First-principles data

When an interstitial Co atom in a-SiO2 with an OH:Si ratio of 1:6 (charge +1, mean over cells' lowest sites) is calculated with r2SCAN (remark: this method missed its lab check; the glass is a bond-switching model), the NN distance around Co is 2.02 angstrom. When HF2⁻-induced Si–Si cleavage of Si(OH)3-SiH(SiH3)2 in water (cluster model for Si) (3 further explicit waters, etchant at 1 mol/L, associative path) is calculated with LC-ωPBE-D3(BJ)/SMD//B3LYP-D4 (remark: this method missed its lab check), the overall free-energy barrier ΔG‡ (25 °C, largest climb from the reactants or any earlier minimum) is 68.1 kJ mol⁻¹ and the log10(k_Eyring/s⁻¹) per bond at 25 °C with 1 mol/L etchant is 0.9. We ran rev-vdW-DF2 on an ordered monolayer of the carboxylic acid C7HF5O2 (R-COOH → RCOO* + ½ H2, R = pentafluorophenyl) on Ta(110) (clean surface) (4.35 molecules per nm², 2 per cell) (remark: not checked against measurements; a carboxylate has bent over, and binds through its carbon too) and found that its SAM formation energy per molecule vs the unfunctionalized surface and gas-phase precursor (negative if exothermic) is -3.69 eV and its area-normalized reaction energy with respect to the uncoated substrate and the vapor (negative values favorable) is -16.0 eV/nm². We ran rev-vdW-DF2 on the band of the Hf-Cl stretch of Cl bonded to Hf (2 modes per cell) at the reacting site after the step HfCl4 → HfCl3* + Cl* on bare (111)-oriented Ir (1.0 nm² cell) (remark: not checked against measurements; the product may have lower forms) and found that its IR intensity per cell with the field normal to the surface is 21 km/mol.